First-principles data

| Formula | Space group | System | Method | Result |
|---|---|---|---|---|
| Ni2 Pd1 Sc6 Zn3 | Cmmm, orthorhombic | - | BEEF-vdW | density of states within about 0.4 eV of the Fermi energy 0.776 states/eV per atom; ΔH$_{mix}$ relative to Sc$_{2}$PdZn (P4/mmm) and Sc$_{2}$NiZn (P4/mmm) 7.560 meV atom⁻¹ |
| Hf1 Ir1 Ta1 Ti3 | R3m, rhombohedral | - | AM05 | density of states within about 0.4 eV of the Fermi energy 0.991 states/eV per atom |
| Ge1 Si9 Sn2 | P3m1, trigonal | uniaxial strain ∥ [0001]: +2.4%, transverse dimensions constant | DFT-PBEsol | density of states within about 0.4 eV of the Fermi energy 0.153 states/eV per atom; strain-induced change in total energy 6.468 meV atom⁻¹; applied uniaxial stress (σ > 0 for tension) 3.787 GPa |
| Bi1 La1 Y1 | P4/nmm, tetragonal | - | hybrid DFT (HSE06) | density of states within about 0.4 eV of the Fermi energy 0.662 states/eV per atom |
| MoS3 | Imma | - | DFT (r2SCAN) | density of states within about 0.4 eV of the Fermi energy 0.632 states/eV per atom; highest zone-center phonon frequency of the computed cell 455.6 cm^-1 |
| Na | P63/mmc | - | DFT (r2SCAN) | density of states within about 0.4 eV of the Fermi energy 0.447 states/eV per atom |
| Ga1 Ge3 Sc1 Te6 | R3m, rhombohedral | - | DFT (LDA) | density of states within about 0.4 eV of the Fermi energy 0.348 states/eV per atom |
| Bi1 Sb3 Sc4 Se4 | I4mm, tetragonal | - | vdW-DF-C09 | density of states within about 0.4 eV of the Fermi energy 0.469 states/eV per atom |
| ZrTiRuN3 | P312 | - | hybrid DFT (HSE06) | density of states within about 0.4 eV of the Fermi energy 0.316 states/eV per atom |
| Ag2 Mn1 S4 Sb1 | I$\bar{4}$2m, tetragonal | - | DFT (r2SCAN) | density of states within about 0.4 eV of the Fermi energy 0.200 states/eV per atom; degree of spin polarisation around E$_{F}$ 12.80 %; highest zone-center phonon frequency of the computed cell 278.6 cm^-1; largest local magnetic moment (spin contribution) 4.175 μB |
| Fe1 Ir3 | R$\bar{3}$m, rhombohedral | - | DFT (r2SCAN) | density of states within about 0.4 eV of the Fermi energy 0.870 states/eV per atom; degree of spin polarisation around E$_{F}$ 24.85 %; largest local magnetic moment (spin contribution) 3.276 μB |
| Mn1 Ni1 | Pmma, orthorhombic | keeping the MnPt lattice | LDA (VWN) | density of states within about 0.4 eV of the Fermi energy 0.892 states/eV per atom; largest local magnetic moment (spin contribution) 3.567 μB |